* parallel-stacked WGe$_{2}$N$_{4}$ bilayer on the sliding path from AbBcBbA BcCaCcB to AbBcBbA CaAbAaC stacking, sites lettered from the bottom, anions in capitals: optB86b-vdW (remark: not checked against measurements) line energy of a shear domain wall in the Frenkel-Kontorova model 1.603 eV/nm, tensile domain wall energy γ$_{DW}$ from the Frenkel-Kontorova model 2.723 eV/nm, FK-model width of a tensile domain boundary 10.63 nm
* bilayer of PtSSe (S-Pt-Se from the bottom) on PtSSe (Se-Pt-S from the bottom) sliding from AcB CaB to AcB AbC stacking, sites lettered from the bottom, anions in capitals: rev-vdW-DF2 (remark: not checked against measurements; sensitive to the choice of valence shells) line energy of a shear domain wall in the Frenkel-Kontorova model 0.935 eV/nm, tensile domain wall energy γ$_{DW}$ from the Frenkel-Kontorova model 1.549 eV/nm, FK-model width of a tensile domain boundary 4.53 nm
* MoSSe homobilayer with atomic sequence Se-Mo-S-S-Mo-Se from the bottom, on the sliding pathway from AbA BcB to AbA CaC, at -2% biaxial strain, sites lettered from the bottom, anions in capitals: LDA (remark: not checked against measurements) line energy of a shear domain wall in the Frenkel-Kontorova model 1.161 eV/nm, tensile domain wall energy γ$_{DW}$ from the Frenkel-Kontorova model 1.844 eV/nm, FK-model width of a tensile domain boundary 5.83 nm